Formula, Space group, Case, Method, Result
Ni15Fe4Mn, "P4/mmm, no. 123", -, r2SCAN, density of states within about 0.4 eV of the Fermi energy 0.570 states/eV per atom; spin polarisation in the vicinity of the Fermi level -47.86 %; highest spin moment of any atom 3.651 μB
Cu5Ag2Ni, "Pmmm, no. 47", "Zn dopant on a Cu site (next to 2 Ag and 10 Cu), 1 out of 20", PBEsol, density of states within about 0.4 eV of the Fermi energy 0.434 states/eV per atom
XA-type CoFe2Si, -, -, PBEsol, density of states within about 0.4 eV of the Fermi energy 0.582 states/eV per atom; spin polarisation in the vicinity of the Fermi level 8.41 %; highest spin moment of any atom 2.615 μB
Cr2Y2C3, "C2/m, no. 12", "N dopant on a C site (3-fold site), 1 out of 12", r2SCAN, density of states within about 0.4 eV of the Fermi energy 0.578 states/eV per atom
InSe, "Pmmn, no. 59", "Pb dopant on an In site (6-fold site), 1 out of 12", HSE06, density of states within about 0.4 eV of the Fermi energy 0.134 states/eV per atom
Ca4Cu3Zn, Pmm2, "neutral Cu interstitial, 32-atom cell", r2SCAN, density of states within about 0.4 eV of the Fermi energy 0.563 states/eV per atom
Hf2TaC2N, P3m1, "neutral N-on-C antisite (next to 3 Hf and 3 Ta), 54-atom cell", HSE12s, density of states within about 0.4 eV of the Fermi energy 0.216 states/eV per atom
Au5Ni13Li2, "I-4, no. 82", long dopant–dopant distance, PBEsol, density of states within about 0.4 eV of the Fermi energy 1.318 states/eV per atom; spin polarisation in the vicinity of the Fermi level -49.29 %; total magnetic moment per cell 6.095 μB; highest spin moment of any atom 0.498 μB; pair interaction energy (negative = attractive) 0.112 eV
Hf3TiN4, P4/mmm, -, PBEsol+U, density of states within about 0.4 eV of the Fermi energy 0.355 states/eV per atom
CoRuTaMg, "F-43m, no. 216", -, HSE06, density of states within about 0.4 eV of the Fermi energy 0.121 states/eV per atom
SrCaNiZn, R3m, "neutral Zn-on-Ni antisite, 28-atom cell", HSE06, density of states within about 0.4 eV of the Fermi energy 0.561 states/eV per atom
Ti3InS6, R-3, "neutral In vacancy, 40-atom cell", HSE06, density of states within about 0.4 eV of the Fermi energy 0.289 states/eV per atom
Zr5TiC6, P-1, -, r2SCAN, density of states within about 0.4 eV of the Fermi energy 0.139 states/eV per atom
MoTa3As4P4, "Cm, no. 8", "neutral Ta vacancy defect (next to 5 As, 3 P and 3 Ta), supercell of 36 atoms", r²SCAN+SOC, density of states within about 0.4 eV of the Fermi energy 0.317 states/eV per atom
LaGe, "P2_1/m, no. 11", -, LDA, density of states within about 0.4 eV of the Fermi energy 0.824 states/eV per atom
Mg5Sc3, I4/mmm, -, PBEsol, density of states within about 0.4 eV of the Fermi energy 0.876 states/eV per atom